formula, symmetry, case, method, remark, formation energy [eV per atom]
HfSnS2Se2, No. 6, "two-dimensional (2D) nanosheet, 1 ML", r²SCAN+rVV10, doubtful: it includes the strain energy of another functional's geometry, -0.98